{"formula": "KAgF5", "sg": "C2/m", "xc": "r²SCAN", "EFG Vzz (K) [×10²¹ V/m²]": 1.34, "quadrupole asymmetry parameter for potassium": 0.93, "magnitude of the K quadrupole coupling constant [MHz]": 1.95, "position of the highest-frequency peak in the potassium NQR spectrum [MHz]": 1.11, "EFG Vzz (Ag) [×10²¹ V/m²]": -6.37, "quadrupole asymmetry parameter for silver": 0.17}
{"formula": "BaMgMnTe3 (barium magnesium manganese telluride)", "sg": "Cmcm", "xc": "r2SCAN+rVV10", "EFG Vzz (Ba) [×10²¹ V/m²]": -1.95, "quadrupole asymmetry parameter for barium": 0.87, "magnitude of the Ba quadrupole coupling constant [MHz]": 11.1, "position of the highest-frequency peak in the barium NQR spectrum [MHz]": 6.24, "EFG Vzz (Mg) [×10²¹ V/m²]": 0.153, "quadrupole asymmetry parameter for magnesium": 0.10}
{"formula": "Hf6PdTe2", "sg": "P-62m", "xc": "r²SCAN", "EFG Vzz (Pd) [×10²¹ V/m²]": 4.82, "quadrupole asymmetry parameter for palladium": 0.00, "magnitude of the Pd quadrupole coupling constant [MHz]": 76.8, "position of the highest-frequency peak in the palladium NQR spectrum [MHz]": 23.1, "EFG Vzz (Te) [×10²¹ V/m²]": -5.22, "quadrupole asymmetry parameter for tellurium": 0.00}
{"formula": "Rb4Ce3HfSe8", "sg": "R-3m", "xc": "r2SCAN+rVV10", "EFG Vzz (Hf) [×10²¹ V/m²]": -4.24, "quadrupole asymmetry parameter for hafnium": 0.00, "magnitude of the Hf quadrupole coupling constant [MHz]": 346, "position of the highest-frequency peak in the hafnium NQR spectrum [MHz]": 74.1}
{"formula": "Rb2AgPbF6", "sg": "Fm-3m", "xc": "r²SCAN", "EFG Vzz (Rb) [×10²¹ V/m²]": 0.00, "EFG Vzz (Ag) [×10²¹ V/m²]": 0.00, "EFG Vzz (Pb) [×10²¹ V/m²]": 0.00, "EFG Vzz (F) [×10²¹ V/m²]": 9.37, "quadrupole asymmetry parameter for fluorine": 0.00}
{"formula": "AgBiZnF6", "sg": "P-31c", "xc": "r²SCAN", "EFG Vzz (Zn) [×10²¹ V/m²]": 1.96, "quadrupole asymmetry parameter for zinc": 0.00, "magnitude of the Zn quadrupole coupling constant [MHz]": 5.79, "position of the highest-frequency peak in the zinc NQR spectrum [MHz]": 1.74, "EFG Vzz (F) [×10²¹ V/m²]": -6.17, "quadrupole asymmetry parameter for fluorine": 0.42}
{"formula": "VAu intermetallic", "sg": "C2/m", "xc": "r²SCAN", "EFG Vzz (V) [×10²¹ V/m²]": 2.70, "quadrupole asymmetry parameter for vanadium": 0.28, "magnitude of the V quadrupole coupling constant [MHz]": 3.40, "position of the highest-frequency peak in the vanadium NQR spectrum [MHz]": 0.722}
{"formula": "Sr4Ti3TaO12 (strontium titanium tantalum oxide)", "sg": "Im-3m", "xc": "r2SCAN+U", "EFG Vzz (Sr) [×10²¹ V/m²]": 1.71, "quadrupole asymmetry parameter for strontium": 0.00, "magnitude of the Sr quadrupole coupling constant [MHz]": 12.6, "position of the highest-frequency peak in the strontium NQR spectrum [MHz]": 2.10, "EFG Vzz (Ti) [×10²¹ V/m²]": 1.09, "quadrupole asymmetry parameter for titanium": 0.00}
{"formula": "AuSnTe", "sg": "Pca21", "xc": "r2SCAN+rVV10", "EFG Vzz (Sn) [×10²¹ V/m²]": 8.14, "quadrupole asymmetry parameter for tin": 0.08, "EFG Vzz (Te) [×10²¹ V/m²]": -9.66, "quadrupole asymmetry parameter for tellurium": 0.34}
{"formula": "(H3O)Cl·H2O", "sg": "P21/c", "xc": "r2SCAN+rVV10", "EFG Vzz (Cl) [×10²¹ V/m²]": 3.11, "quadrupole asymmetry parameter for chlorine": 0.65, "magnitude of the Cl quadrupole coupling constant [MHz]": 6.14, "position of the highest-frequency peak in the chlorine NQR spectrum [MHz]": 3.28}
{"formula": "C30H22Co2N4O10", "sg": "P-1", "xc": "r2SCAN+rVV10", "EFG Vzz (Co) [×10²¹ V/m²]": -16.1, "quadrupole asymmetry parameter for cobalt": 0.23, "magnitude of the Co quadrupole coupling constant [MHz]": 163, "position of the highest-frequency peak in the cobalt NQR spectrum [MHz]": 34.8}
{"formula": "Ti2Ni3PdAl2 intermetallic", "sg": "P-4m2", "xc": "r²SCAN", "EFG Vzz (Ti) [×10²¹ V/m²]": -0.33, "quadrupole asymmetry parameter for titanium": 0.16, "magnitude of the Ti quadrupole coupling constant [MHz]": 1.99, "position of the highest-frequency peak in the titanium NQR spectrum [MHz]": 0.424, "EFG Vzz (Pd) [×10²¹ V/m²]": 0.18, "quadrupole asymmetry parameter for palladium": 0.00}